Compound  Space group  System  Functional  Remark  Result
SiC (silicon carbide)  P6₃mc  substitutional B on the Si site at the Si-core 90° Shockley partial in the basal plane, 4H polytype, Burgers vector 1/3⟨1-100⟩, line along ⟨11-20⟩, glide plane (0001), core structure: glide set, with the single-period reconstruction, one defect per 12.3 Å of line  HSE06 on r2SCAN geometries  the same calculation in r2SCAN missed its lab check in Si  defect–dislocation binding energy at midgap EF, q = 0 at the core and q = -1 in the bulk, positive for attraction 1.18 eV; Eb to the dislocation (q = 0, Eb > 0 attractive) 2.60 eV; Eb to the dislocation (q = -1, Eb > 0 attractive) 0.82 eV
Si (silicon)  Fd3̄m  H_i at the core of the undissociated 60° dislocation, Burgers vector 1/2⟨110⟩, line along ⟨110⟩, glide plane (111), core structure: glide set, with a 5/7 ring and its core atoms paired along the line, one defect per 15.4 Å of line  r²SCAN  this method missed its lab check; the clean dislocation would itself be charged  defect–dislocation binding energy at midgap EF, q = 0 at the core and q = +1 in the bulk, positive for attraction 0.87 eV
InP (indium phosphide)  F4̄3m  substitutional Ga on the P site at the P-core 90° Shockley partial, Burgers vector 1/6⟨112⟩, line along ⟨110⟩, glide plane (111), core structure: glide set, with the double-period reconstruction, one defect per 16.7 Å of line  r²SCAN  this method missed its lab check in Si  Eb to the dislocation (q = 0, Eb > 0 attractive) 1.75 eV; Eb to the dislocation (q = -1, Eb > 0 attractive) 1.84 eV; Eb to the dislocation (q = -2, Eb > 0 attractive) 1.98 eV
GaAs  F-43m  interstitial Zn at the Ga core of the Lomer edge dislocation, Burgers vector 1/2⟨110⟩, line along ⟨110⟩, glide plane (001), core structure: 5/7 ring, one defect per 16.0 Å of line  r²SCAN  this method missed its lab check in Si; may be much too strong, as the cell's other dislocations add to the shear; includes the potential of a charged line, which depends on the cell; the crystal between the cell's cores is strongly sheared  defect–dislocation interaction energy, attraction counted as positive, Fermi energy 0.24 eV above the valence band edge 1.42 eV; defect–dislocation interaction energy, attraction counted as positive, Fermi energy 0.37 eV above the valence band edge 1.42 eV